DFT results

Compound, Case, Functional, Remark, C_Q(¹⁷O) [MHz]
InGaZnO4 (amorphous), "O atom (bonded to 2 Ga and 1 Zn; 2.32 Å from the defect) at interstitial H (charge +1; as a hydroxyl; nearest metals Ga at 2.4 Å, Ga at 2.5 Å, Zn at 2.7 Å, Ga at 3.0 Å and Ga at 3.1 Å)", HSE06 on r2SCAN geometries, such values missed their lab check; a learned potential made the glass, 5.84